| Compound | Theory | Adatom–Cu bond length (shortest) at the lowest-barrier diffusion transition state [Å] | Height above the topmost atom of the clean surface at the saddle point of the lowest-barrier hop [Å] | Bader charge at the saddle point of the lowest-barrier hop [e] | Unsigned Hirshfeld spin moment of the adatom in the transition state for the easiest hop [μB] |
|---|---|---|---|---|---|
| a single Cu adatom on Cu(110) under 1.5% of biaxial tension | r2SCAN+rVV10 | 2.30 | 1.06 | 0.01 | 0.00 |